Relaxed structures from a DFT study of NO adsorbed on Ge(100)-(2×1), with one H on each dimer atom

They can include metastable forms and reference structures, such as a clean host or a free molecule. Learned potentials proposed many of the starting structures, and made any amorphous part.

A slab (Ge56H24NO, net moment 1 μB), relaxed in r2SCAN+rVV10 with the first 32 atoms held:
82
Lattice="11.3135 0 0 0 11.3135 0 0 0 28" pbc="T T F"
H 3.677 0.849 5.007
H 9.331 0.846 5
H 4.808 1.98 5.007
H 10.467 1.982 5
H 0.846 3.674 5
H 6.505 3.677 5.007
H 1.982 4.811 5
H 7.637 4.808 5.007
H 3.674 6.503 5
H 9.334 6.505 5.007
H 4.811 7.639 5
H 10.465 7.637 5.007
H 0.849 9.334 5.007
H 6.503 9.331 5
H 1.98 10.465 5.007
H 7.639 10.467 5
Ge 2.828 0 5.937
Ge 8.485 0 5.937
Ge 0 2.828 5.937
Ge 5.657 2.828 5.937
Ge 2.828 5.657 5.937
Ge 8.485 5.657 5.937
Ge 0 8.485 5.937
Ge 5.657 8.485 5.937
Ge 1.414 1.414 7.352
Ge 7.071 1.414 7.352
Ge 4.243 4.243 7.352
Ge 9.899 4.243 7.352
Ge 1.414 7.071 7.352
Ge 7.071 7.071 7.352
Ge 4.243 9.899 7.352
Ge 9.899 9.899 7.352
Ge 11.291 0.022 8.758
Ge 8.507 2.806 8.758
Ge 2.807 2.851 8.757
Ge 0.022 5.635 8.757
Ge 5.635 5.679 8.758
Ge 2.85 8.463 8.757
Ge 8.463 8.507 8.758
Ge 5.679 11.292 8.758
Ge 4.242 1.416 10.085
Ge 7.07 4.243 10.084
Ge 9.901 7.07 10.085
Ge 1.414 9.898 10.084
Ge 9.9 1.415 10.254
Ge 1.418 4.246 10.252
Ge 4.239 7.068 10.252
Ge 7.068 9.896 10.254
Ge 2.828 0 11.444
Ge 5.657 2.829 11.448
Ge 8.485 5.657 11.444
Ge 0.001 8.485 11.448
Ge 0.004 2.832 11.709
Ge 2.829 5.657 11.717
Ge 5.652 8.48 11.713
Ge 8.483 11.312 11.708
Ge 1.496 1.334 12.998
Ge 6.989 1.492 13
Ge 4.321 4.16 13.017
Ge 9.819 4.325 12.998
Ge 7.151 6.985 13.002
Ge 1.332 7.15 13.016
Ge 9.977 9.817 13
Ge 4.157 9.979 13.002
Ge 5.127 0.525 14.26
Ge 3.361 2.287 14.263
Ge 7.963 3.349 14.255
Ge 6.203 5.116 14.266
Ge 10.772 6.189 14.263
Ge 9.01 7.955 14.26
Ge 2.288 9.031 14.266
Ge 0.521 10.792 14.255
N 3.033 5.861 15.235
H 5.506 0.147 15.702
H 2.983 2.66 15.707
H 8.343 2.972 15.697
H 5.864 5.485 15.72
H 11.146 5.812 15.707
H 8.632 8.334 15.702
H 2.657 8.692 15.72
H 0.144 11.171 15.697
O 2.796 5.623 16.337
